{"formula": "tetragonal ordered MgS0.8Te0.2", "sg": "I-4m2", "case": "(001) plane strained biaxially by +2%", "xc": "GGA-PBEsol", "static permittivity": 7.3}
{"formula": "Ta4Nb3", "sg": "P6/mmm", "case": "-2.4% biaxial strain in the (0001) plane", "xc": "r²SCAN", "lattice constant a [Å]": 5.086, "lattice constant c [Å]": 5.593, "density [g/cm³]": 13.29, "mean distance to the nearest neighbour [Å]": 2.669, "shortest distance from Nb to its first shell of neighbours [Å]": 2.543, "longest distance from Nb to its first shell of neighbours [Å]": 2.543}